Computed values

- MoF₆* + B* → MoF₅* + BF* over Mo(110) at an B precoverage of 23.2 per nm², 1.12 nm² cell: RPBE//rev-vdW-DF2 (remark: only an estimate, as no saddle converged; the top lies below the separated reactants or products) activation barrier from the separately adsorbed reactants -0.41 eV
- reaction RuH₂(PF₃)₄* + H* → RuH(PF₃)₄* + H₂* on the Ru(0001) surface: r²SCAN+rVV10//rev-vdW-DF2 (remark: the same calculation in rev-vdW-DF2 missed its lab check; an adsorbed state has a lower form, perhaps behind a barrier; only an estimate, as no saddle converged; the top lies below the separated reactants or products) activation barrier from the separately adsorbed reactants -0.95 eV
- surface reaction SiF_ads + H_ads → HF_ads + Si_ads on Rh(111): r²SCAN+rVV10//rev-vdW-DF2 (remark: the same calculation in rev-vdW-DF2 missed its lab check; the slab's lower magnetic state isn't used) activation barrier from the separately adsorbed reactants 2.55 eV
- reaction CH₂CCH₂* + O* → CH₂CCH* + OH* on the Ir(211) surface: r²SCAN+rVV10//rev-vdW-DF2 (remark: the same calculation in rev-vdW-DF2 missed its lab check) activation barrier from the separately adsorbed reactants 1.86 eV